Calculated properties

Task: estimate the SevenNet-0 (machine-learned potential) result for Sr2AlBiO6 (I4/m, #87) (remark: without LO-TO splitting).
Answer: highest optical phonon frequency at Γ 630 1/cm

Q: What does HSE give for BaSr3Sb2O (I4mm, #107)?
A: The volume per atom is 32.0 Å3/atom.